DFT results

compound; case; theory; remark; mean polar displacement of Ta along a [Å]; mean polar displacement of Ta along b [Å]; mean polar displacement of Ta along c [Å]
perovskite NaTaO3; (001) film at -3% biaxial strain, space group Pna21, pseudocubic axes a ≤ b; LDA; not checked against measurements; 0.000; 0.000; 0.056